- CsLiHfSe₃ (Cmcm, No. 63): r2SCAN+rVV10 E_above_hull 0.0 meV/atom, cohesive energy of the solid 4.44 eV per atom, mass per unit volume 5.78 g cm⁻³, formation energy with SOC -1.574 eV per atom